Calculated properties

| formula | case | theory | remark | segregation energy from the same sort of site in bulk Al₃Sc (negative if bound) at the most stable site [eV] |
|---|---|---|---|---|
| Mo on the Sc site at the Σ5 (210)[001] symmetric tilt grain boundary of L1_2 Al₃Sc | 0.89 solute atoms per nm² | PBEsol | not checked against measurements | -0.39 |